r²SCAN gives monoclinic Ge2Hf3SiN8 (Pm) (remark: doubtful: it includes the strain energy of another functional's geometry) an excess enthalpy over a mechanical mixture of Pm GeSi2N4 and Pm GeHf2N4 of 34.32 meV/atom.